Calculations on Pt<sub>3</sub>Pd<sub>5</sub>Si<sub>8</sub> (Cm, monoclinic) with DFT (PBE) yield an average DOS within approximately ±0.4 eV of the Fermi level of 0.263 states/eV per atom.
Calculations on YScIn2N4 (Pmm2) (+0.8% uniaxial strain along [100]) with DFT (PBE) yield a cell parameter a of 3.377 angstrom, a b of 4.729 angstrom, a cell parameter along the c axis of 6.573 angstrom, a mass density of 6.635 g cm⁻³, a ⟨d<sub>NN</sub>⟩ of 2.323 angstrom and a shortest center-to-vertex distance in the Sc coordination polyhedron of 2.271 angstrom.